{"formula": "SnRbCsI6", "sg": "P-4n2", "xc": "r²SCAN+rVV10", "total magnetic moment per atom [μ_B/atom]": 0.0}